Compound & Space group & System & Functional & Distance from O to In (the 4 nearest In) [Å] & Stretching force constant between O and In (the 4 nearest In) [eV/Å²] \\
\hline
zinc-blende InP & F-43m & O on P's site, charge +1 & PBEsol & 2.36 & 1.1 \\